Computed values

1. CaPdAu6 (space group I4/mmm): PBEsol B0 140 GPa
2. AuNi7 (space group Fm-3m): PBEsol B0 220 GPa